| Compound | System | Theory | Remark | Result |
|---|---|---|---|---|
| RuCp2 adsorbed on Ge(110), with one H on each top Ge atom | coverage 0.74 per nm², intact | r2SCAN+rVV10 | - | adsorbate net charge from Bader analysis -0.01 e; adsorbate-induced shift of the vacuum level -0.12 eV |
| SiI2N(C(CH3)(NCH(CH3)2))(CH(CH3)2) adsorbed on Ni/Si-terminated NiSi(010) (axes b < a < c) | - | optB88-vdW//rev-vdW-DF2 | the same calculation in rev-vdW-DF2 missed its lab check; some starts fell apart, so it may be short-lived | formation energy relative to CH4(g), NH3(g), SiH4(g), HI(g) and H2(g) 2.23 eV |
| α-quartz GeO2 | Al_{Ge}–V_{O} pair, in the q = +1 charge state | r2SCAN meta-GGA | such values missed their lab check | initial-state chemical shift of the oxygen 1s binding energy, referenced to the perfect lattice, for the atom with the higher value of 2 distinct kinds lying 3.2 Å from the centre of the defect 0.90 eV; initial-state O 1s BE shift vs. pristine bulk (one atom, 3.5 Å from defect center) 0.35 eV; initial-state Ge 2p BE shift vs. pristine bulk (one atom, 3.6 Å from defect center) 0.03 eV; initial-state Ge 2p BE shift vs. pristine bulk (one atom, 3.9 Å from defect center) 1.18 eV; initial-state Ge 2p BE shift vs. pristine bulk (one atom, 4.2 Å from defect center) 0.03 eV; initial-state O 1s BE shift vs. pristine bulk (one atom, 4.3 Å from defect center) 2.01 eV |
| Pbca-ZrO2 (antipolar orthorhombic polymorph) | epitaxially strained to the (101) plane of the polar phase at -2% biaxial strain, in its own lowest-energy orientation | DFT-LDA | not checked against measurements | film energy relative to the polar orthorhombic phase (Pca2_1) film -21.9 meV per formula unit |